ZrIrAl (Amm2); DFT (r2SCAN); mean atomic volume 17 Å3/atom
Sr8P5Br (I-4); r2SCAN+rVV10; minimum Sr–P interatomic distance 2.99 Å; minimum Sr–Br interatomic distance 3.20 Å
RbK2AlAs2 (Ibam); r2SCAN+rVV10 shifted to the HSE06 gap; refractive index n (λ → ∞) 2.49; high-frequency relative permittivity 6.22; index of refraction at 589 nm 2.94; long-wavelength refractive-index anisotropy 0.074; birefringence at 589 nm 0.134; lowest photon energy with direct absorption coefficient α_dir ≥ 1 μm⁻¹ 1.59 eV
La4CuGa3 (P4/mmm); DFT (r2SCAN); ħω_p 3.56 eV; RMS Fermi velocity 4.58 ×10⁵ m/s; product of resistivity and mean free path 21.1 ×10⁻¹⁶ Ω m²; ω_p,min 3.48 eV; maximum Drude plasma frequency 3.60 eV; best-axis ρλ 19.7 ×10⁻¹⁶ Ω m²